DFT results

With HSE, we obtain for CuN4O10 (P21/m) a calculated band gap of 3.4 eV.
With r²SCAN, we obtain for B5 La2 (C2/c) a calculated band gap of 0.0 eV.